crystal, space group, method, volume per atom [Å³/atom]
Ta₂WMo₂S₁₀, Cm, r²SCAN+D3(BJ), 18.3